DFT results

PBEsol gives an orthorhombic AlIn₂P₂Sb(010) slab in Imm2 (10.6 Å thick) an EA of 4.31 eV. PBEsol predicts that a monoclinic SnSi₂Ge₃(010) slab in Cm (8.1 Å slab, dangling bonds saturated with H) has an EA of 3.46 eV. PBE predicts that a hafnium-for-vanadium substitution (Hf(V)) (site 2 of 2) in a sheet of MoV₂O₈ (1/6 substitution) (remark: doubtful) has an EA of 7.97 eV. PBEsol predicts that a rhombohedral In₄NAs₃(112̄0) slab in R3m (6.1 Å thick) has an EA of 4.31 eV. PBE predicts that a hexagonal LiCsS(112̄0) slab in P6₃/mmc (8.5 Å thick) has an EA of 1.49 eV. PBEsol gives an orthorhombic BAlN₂(100) slab in Pmn2₁ (9.9 Å thick) an EA of 2.28 eV. PW91 gives the (11-20) surface of ScInN2 in P3m1 (3.5 Å film) an EA of 2.99 eV. PBE+D3(BJ) gives the (11-20) surface of Ga2Al2C3 in R-3m (6.7 Å film) an EA of 3.59 eV. PBE predicts that a (112̄0)-oriented film of ordered Mg₀.₅Zn₀.₅O (roughly 8 Å in thickness, corresponding to a {110} face of the cubic parent) has an EA of 3.49 eV. HSE06 gives a monoclinic TiGe₂O₆(001) slab in C2 (11.7 Å thick) an EA of 3.67 eV. r2SCAN predicts that a diamond cubic Si(111) slab (15.7 Å slab, dangling bonds saturated with H) has an EA of 3.79 eV. revPBE+D3 predicts that a 2D form of rhombohedral Bi₂Te₂Se in R3̄m (1L) has an EA of 4.37 eV.